Calculated properties

formula	case	method	remark	result
gaseous ZnCl(OMe)	name: chloro(methoxo)zinc	G0W0@ωB97X-D3(BJ)//ωB97X-D3(BJ)	not checked against measurements	binding energy of occupied level 2 (counted from the highest, with levels of like energy grouped) 10.9 eV; binding energy of occupied level 3 (counted from the highest, with levels of like energy grouped) 11.9 eV; binding energy of occupied level 4 (counted from the highest, with levels of like energy grouped) 13.3 eV; binding energy of occupied level 5 (counted from the highest, with levels of like energy grouped) 14.7 eV; binding energy of occupied level 6 (counted from the highest, with levels of like energy grouped) 15.4 eV; binding energy of occupied level 7 (counted from the highest, with levels of like energy grouped) 15.6 eV
gaseous SrI2	name: strontium diiodide	G0W0@ωB97X-D3(BJ)//ωB97X-D3(BJ)	not checked against measurements	binding energy of occupied level 2 (counted from the highest, with levels of like energy grouped) 9.5 eV; binding energy of occupied level 3 (counted from the highest, with levels of like energy grouped) 10.5 eV; binding energy of occupied level 4 (counted from the highest, with levels of like energy grouped) 19.8 eV
gaseous InMe3(NH3)	name: amminetrimethylindium	G0W0@ωB97X-D3(BJ)//ωB97X-D3(BJ)	not checked against measurements	binding energy of occupied level 2 (counted from the highest, with levels of like energy grouped) 11.0 eV; binding energy of occupied level 3 (counted from the highest, with levels of like energy grouped) 13.1 eV; binding energy of occupied level 4 (counted from the highest, with levels of like energy grouped) 13.8 eV; binding energy of occupied level 5 (counted from the highest, with levels of like energy grouped) 18.0 eV; binding energy of occupied level 6 (counted from the highest, with levels of like energy grouped) 20.8 eV; binding energy of occupied level 7 (counted from the highest, with levels of like energy grouped) 22.7 eV
gaseous SnMe3(CH2SiMe3)	name: trimethyl(trimethylsilylmethyl)tin	G0W0@ωB97X-D3(BJ)//ωB97X-D3(BJ)	not checked against measurements	binding energy of occupied level 2 (counted from the highest, with levels of like energy grouped) 10.0 eV; binding energy of occupied level 3 (counted from the highest, with levels of like energy grouped) 10.7 eV; binding energy of occupied level 4 (counted from the highest, with levels of like energy grouped) 11.4 eV; binding energy of occupied level 5 (counted from the highest, with levels of like energy grouped) 13.5 eV; binding energy of occupied level 6 (counted from the highest, with levels of like energy grouped) 13.7 eV; binding energy of occupied level 7 (counted from the highest, with levels of like energy grouped) 14.1 eV
gaseous GaMe2Ph	name: dimethyl(phenyl)gallium	G0W0@ωB97X-D3(BJ)//ωB97X-D3(BJ)	not checked against measurements	binding energy of occupied level 2 (counted from the highest, with levels of like energy grouped) 9.6 eV; binding energy of occupied level 3 (counted from the highest, with levels of like energy grouped) 9.9 eV; binding energy of occupied level 4 (counted from the highest, with levels of like energy grouped) 12.0 eV; binding energy of occupied level 5 (counted from the highest, with levels of like energy grouped) 12.4 eV; binding energy of occupied level 6 (counted from the highest, with levels of like energy grouped) 12.8 eV; binding energy of occupied level 7 (counted from the highest, with levels of like energy grouped) 13.8 eV
gaseous AlF2I	name: difluoroiodoaluminium	G0W0@ωB97X-D3(BJ)//ωB97X-D3(BJ)	not checked against measurements	binding energy of occupied level 2 (counted from the highest, with levels of like energy grouped) 12.7 eV; binding energy of occupied level 3 (counted from the highest, with levels of like energy grouped) 15.4 eV; binding energy of occupied level 4 (counted from the highest, with levels of like energy grouped) 15.9 eV; binding energy of occupied level 5 (counted from the highest, with levels of like energy grouped) 16.6 eV; binding energy of occupied level 6 (counted from the highest, with levels of like energy grouped) 17.6 eV; binding energy of occupied level 7 (counted from the highest, with levels of like energy grouped) 21.9 eV